DFT results

crystal; space group; case; theory; remark; result
BiLaRa2O6; C2/m; -; PET-MAD-S 1.6 (machine-learned potential); -; lowest optical-branch frequency at the BZ center (negative for an imaginary mode) 68.71 cm⁻¹
AuCuZn; P3m1; -; MACE-MPA-0 (machine-learned potential); -; "C44 24.65 GPa; polycrystalline Poisson's ratio ν (Hill average) 0.399; aggregate compressional wave velocity VP 3.586 km s⁻¹; speed of sound (shear waves, polycrystal) 1.469 km s⁻¹; θD from elastic constants 201.3 K"
NbCa5O6; C2/m; -1.2% strain applied along the [100] axis; r2SCAN; without LO-TO splitting; highest-frequency Γ mode without LO–TO splitting 443 cm⁻¹
TaNaAs2; I-42d; -; PBEsol; -; C44 1.68 GPa
AlLiCa; P-62m; using the CaMgAl cell parameters; r2SCAN; doubtful; density of electronic states g(E) within roughly 0.2 eV on either side of the Fermi level 0.925 states/eV per atom
Sn5Ge2Si3; Imm2; -; SG4; doubtful: it includes the strain energy of another functional's geometry; formation energy 0.12 eV/atom
CuF3; P6322; -; r2SCAN+D3(BJ)+SOC; -; calculated electronic band gap 0.00 eV
GeTiO4; Cc; -1% (100) biaxial strain; HSE06; without LO-TO splitting; highest-frequency Γ mode without LO–TO splitting 1044 cm⁻¹